First-principles data

Compound	System	Method	Remark	⁷¹Ga C_Q [MHz]
amorphous InGaZnO4	Ga atom (bonded to 5 O; 3.56 Å from the defect) at interstitial H (charge -1; as H on metal; nearest metals Zn at 1.6 Å, Zn at 1.7 Å, In at 3.2 Å, In at 3.2 Å and Ga at 3.3 Å)	LAK on r²SCAN geometries	such values missed their lab check; a learned potential made the glass; usually not the lowest form at this charge	13.7